r²SCAN+rVV10 gives the reaction O-H* + SiH2(NEt2)2 → O-SiH2(NEt2)* + HNEt2 (first ligand exchange) on α-cristobalite SiO2(101) with 4.9 single silanols per nm² (1.63 nm² cell) a length of the new Si-O bond in the product of 1.66 Å.